a mean-field microkinetic model on optB88-vdW//rev-vdW-DF2 (worse than guessing on published processes) gives the TiI4/SiH3CH3 thermal ALD process for TiSi2 on Si-terminated C49 TiSi2(021) (a < c < b setting) (doses: 10 Pa for 2 s then 100 Pa for 10 s, with 5 s purges) (remark: this model missed its lab check; saturation is unsure, as dense layers rebuild the surface; no growth of TiSi2, with solid SiC favoured; that may be false, as this functional puts deposition too far uphill) a net areal density of Si atoms added per cycle at 100 °C of 0.00 atoms/nm², a net areal density of Ti atoms added per cycle at 100 °C of 0.00 atoms/nm², a net areal density of Si atoms added per cycle at 200 °C of 0.00 atoms/nm² and a net areal density of Ti atoms added per cycle at 200 °C of 0.00 atoms/nm². a mean-field microkinetic model on optB88-vdW//rev-vdW-DF2 (worse than guessing on published processes) predicts that thermal ALD of Ti5Si3 on Si/Ti-terminated Ti5Si3(0001) from Ti(N(CH3)2)2Cl2, then SiH3Cl (doses: 10 Pa for 2 s then 100 Pa for 10 s, with 5 s purges) (remark: this model missed its lab check; growth from the precursor alone may be false; the model has no sink for the precursor's carbon, so any that stays limits growth; no growth of Ti5Si3, with solid TiH2 favoured; that may be false, as this functional puts deposition too far uphill; not yet steady) has a net areal density of Si atoms added per cycle at 100 °C of 0.0071 atoms/nm² and a net areal density of Ti atoms added per cycle at 100 °C of 0.00 atoms/nm².